Calculations on substitutional P on the Si site (PSi) in CuSiO₃ (Pmma, orthorhombic) (12.5% P doping) with r²SCAN+D3(BJ) (remark: not the ground state) yield a net spin magnetization integrated over the cell of 7 μ_B and a largest local spin magnetic moment μ_spin of 0.657 μ_B.